DFT results

VOF$_{2}$ in Pnn2, No. 34, N incorporated on the O sublattice, substitution level 1/8 by DFT-LDA → net spin moment of the cell 7 μB, largest spin moment on one atom 1.120 μB
β-BaV$_{2}$P$_{4}$O$_{14}$, S incorporated on the O sublattice (site 5 of 7), substitution level 1/28 by r²SCAN → net spin moment of the cell 8 μB, largest spin moment on one atom 1.667 μB